{"formula": "isolated Co adatom on Al(111) with 25% Ta in the top layer", "xc": "transition-state theory on PBEsol with r2SCAN+rVV10's prefactor", "remark": "not checked against measurements; a lower route may have been missed; a lower site may have been missed; the adatom is metastable, as it's lower once it enters or rearranges the surface; functionals disagree on its spin; the added element's arrangement is assumed; the prefactor is assumed, and may be tenfold off", "atomic exchange rate per path, adatom with surface atom, at 25 °C [s⁻¹]": 0.61, "atomic exchange rate per path, adatom with surface atom, at 100 °C [s⁻¹]": 190, "atomic exchange rate per path, adatom with surface atom, at 250 °C [s⁻¹]": 140000, "atomic exchange rate per path, adatom with surface atom, at 400 °C [s⁻¹]": 5.2e+06}
{"formula": "Cu adatom on Nb(100)", "xc": "transition-state theory on PBEsol with r2SCAN+rVV10's prefactor", "remark": "the same calculation in r2SCAN+rVV10 missed its lab check on barriers; the prefactor is assumed, and may be tenfold off", "atomic exchange rate per path, adatom with surface atom, at 25 °C [s⁻¹]": 0.00010, "atomic exchange rate per path, adatom with surface atom, at 100 °C [s⁻¹]": 0.20, "atomic exchange rate per path, adatom with surface atom, at 250 °C [s⁻¹]": 1200, "atomic exchange rate per path, adatom with surface atom, at 400 °C [s⁻¹]": 150000}
{"formula": "Ru adatom on Ir(110)", "xc": "transition-state theory on r2SCAN+rVV10 with PBEsol's prefactor", "remark": "this method missed its lab check on barriers; functionals disagree on its spin; the slab's magnetism may be an artefact; the prefactor is assumed, and may be tenfold off", "atomic exchange rate per path, adatom with surface atom, at 25 °C [s⁻¹]": 9.4e-08, "atomic exchange rate per path, adatom with surface atom, at 100 °C [s⁻¹]": 0.00064, "atomic exchange rate per path, adatom with surface atom, at 250 °C [s⁻¹]": 15, "atomic exchange rate per path, adatom with surface atom, at 400 °C [s⁻¹]": 4000}
{"formula": "a single Au adatom on Pt(100)", "xc": "transition-state theory on RPBE with r2SCAN+rVV10's prefactor", "remark": "the same calculation in r2SCAN+rVV10 missed its lab check on barriers; the prefactor is assumed, and may be tenfold off", "atomic exchange rate per path, adatom with surface atom, at 25 °C [s⁻¹]": 730, "atomic exchange rate per path, adatom with surface atom, at 100 °C [s⁻¹]": 57000, "atomic exchange rate per path, adatom with surface atom, at 250 °C [s⁻¹]": 8.3e+06, "atomic exchange rate per path, adatom with surface atom, at 400 °C [s⁻¹]": 1.3e+08}